Calculated properties

Formula, Symmetry, Method, Result
HgInSBr, "P3m1, trigonal", r2SCAN+rVV10, NN In–S separation 2.52 angstrom; NN Hg–In separation 2.65 angstrom; NN Hg–Br separation 2.83 angstrom
intermetallic InSn5, "Cmmm, orthorhombic", DFT (r2SCAN), NN In–Sn separation 3.24 angstrom; dNN(Sn–Sn) 3.24 angstrom
SrMo2O4(PO4)2, "P21/c, monoclinic", DFT (r2SCAN), NN P–O separation 1.52 angstrom; NN Mo–O separation 1.71 angstrom; NN Sr–O separation 2.56 angstrom
CsBiZnSe3, P21/m, r2SCAN+rVV10, NN Zn–Se separation 2.44 angstrom; NN Bi–Se separation 2.77 angstrom; NN Cs–Se separation 3.61 angstrom
FrTl(SO4)2, R-3, DFT (r2SCAN), NN S–O separation 1.45 angstrom; NN Tl–O separation 2.25 angstrom; NN Fr–O separation 3.18 angstrom
lanthanum rhodium platinum arsenide (La2RhPt3As4), "P-4m2, tetragonal", DFT (r2SCAN), NN Pt–As separation 2.49 angstrom; NN Rh–As separation 2.56 angstrom; NN La–Rh separation 3.31 angstrom
vanadium palladium nitride (V3PdN), "Cmcm, orthorhombic", DFT (r2SCAN), NN V–N separation 1.94 angstrom; NN V–Pd separation 2.62 angstrom
PtH2Cl6, C2/c, r2SCAN+rVV10, NN H–Cl separation 1.30 angstrom; NN Pt–Cl separation 2.28 angstrom
CaReN3, C2/c, DFT (r2SCAN), NN Re–N separation 1.73 angstrom; NN Ca–N separation 2.37 angstrom
copper zinc oxide (Cu2ZnO4), "R3m, rhombohedral", DFT (r2SCAN), NN Cu–O separation 1.91 angstrom; NN Zn–O separation 1.93 angstrom
copper cobalt selenide (Cu3CoSe4), "P-43m, cubic", DFT (r2SCAN), NN Cu–Se separation 2.38 angstrom; NN Co–Se separation 2.39 angstrom
PbCu4(SeO3)4Br2, C2/c, r2SCAN+U, NN Se–O separation 1.68 angstrom; NN Cu–O separation 1.92 angstrom; NN Pb–O separation 2.61 angstrom; NN Cu–Br separation 2.94 angstrom
Y3AsTe3, "P63/m, hexagonal", r2SCAN+rVV10, NN Y–As separation 2.99 angstrom; NN Y–Te separation 3.02 angstrom
Ca5As2, P-1, r2SCAN+rVV10, NN Ca–As separation 2.95 angstrom
SrPmAgTe3, P21/m, r2SCAN+rVV10, NN Ag–Te separation 2.85 angstrom; NN Pm–Te separation 3.10 angstrom; NN Sr–Te separation 3.34 angstrom
K2CaZnAs2, Ibam, r2SCAN+rVV10, NN Zn–As separation 2.63 angstrom; NN Ca–As separation 2.88 angstrom; NN K–As separation 3.23 angstrom